Simulation summary

* Zr6SiGe5 (C2): DFT-PBEsol density of states within about 0.4 eV of the Fermi energy 0.361 states/eV per atom
* monoclinic Ga4RhRu5Mn2 (Cm), biaxially strained by +3% in the (010) plane: DFT-HSE06 (remark: not the ground state) density of states within about 0.4 eV of the Fermi energy 0.361 states/eV per atom, spin polarization around the Fermi energy 30.90 %, highest spin magnetic moment among all atomic sites 3.914 μB
* monoclinic Ni3Pt4Co2Fe3 (P2/m): DFT-r2SCAN density of states within about 0.4 eV of the Fermi energy 0.500 states/eV per atom, spin polarization around the Fermi energy -39.72 %, highest spin magnetic moment among all atomic sites 3.252 μB
* Cu4Al (P213), +2% biaxial strain in the (110) plane: v2-sregTM (remark: doubtful) density of states within about 0.4 eV of the Fermi energy 0.306 states/eV per atom
* FePdPt2Ni4 (P-4m2): DFT-r2SCAN density of states within about 0.4 eV of the Fermi energy 0.859 states/eV per atom, spin polarization around the Fermi energy -66.66 %, highest spin magnetic moment among all atomic sites 3.264 μB
* Hf4GaO8 (F-43m), -1% biaxial strain in the (001) plane: DFT-PBEsol density of states within about 0.4 eV of the Fermi energy 0.223 states/eV per atom, energy difference ΔE with respect to the unstrained lattice 1.118 meV per atom, direction-averaged in-plane stress σ_ip (positive for tension) -1.147 GPa
* triclinic PbSnCu8Pt6 (P-1), biaxially strained by -1% in the (001) plane: DFT-PBEsol density of states within about 0.4 eV of the Fermi energy 0.347 states/eV per atom, energy difference ΔE with respect to the unstrained lattice 2.071 meV per atom, direction-averaged in-plane stress σ_ip (positive for tension) -2.391 GPa
* Fe3CoNi8 (Cmmm), +0.5% biaxial strain in the (001) plane: r2SCAN+rVV10 density of states within about 0.4 eV of the Fermi energy 0.521 states/eV per atom, spin polarization around the Fermi energy -47.45 %, highest spin magnetic moment among all atomic sites 3.125 μB
* TaNb5W4Al2 (I4mm): DFT-PBEsol density of states within about 0.4 eV of the Fermi energy 0.609 states/eV per atom
* orthorhombic Al3Sb2As (Cmcm), under uniaxial strain of -1.2% in the [001] direction: DFT-r2SCAN density of states within about 0.4 eV of the Fermi energy 0.277 states/eV per atom, energy difference ΔE with respect to the unstrained lattice 0.950 meV per atom, axial stress under uniaxial loading (tensile positive) -1.250 GPa
* monoclinic Al9Cr2 (P21/c): DFT-PBEsol density of states within about 0.4 eV of the Fermi energy 0.533 states/eV per atom, spin polarization around the Fermi energy -24.07 %, highest spin magnetic moment among all atomic sites 0.564 μB
* orthorhombic AlIn2P3 (Cmcm): DFT-PBEsol density of states within about 0.4 eV of the Fermi energy 0.434 states/eV per atom